Computed values

Within TM, a (1 1 0)-oriented Ti<sub>2</sub>CrZn surface (P4/mmm, No. 123) (6.5 Å thin film) is found to have a work function Φ of 4.42 eV.

Within DFT-PBEsol, the (110) surface of HfTiCu (I4mm) (6.4 Å film) is found to have a work function Φ of 3.97 eV.

The (110) surface of MgYPdAg (F-43m) (21.6 Å film) was studied in DFT-PBEsol, where its work function Φ equals 3.41 eV.

Within DFT-PBEsol, a (1 1 0)-oriented Au<sub>2</sub>Ag<sub>7</sub>Ga<sub>2</sub> surface (C2/m, No. 12) (13.9 Å thin film) is found to have a work function Φ of 4.44 eV.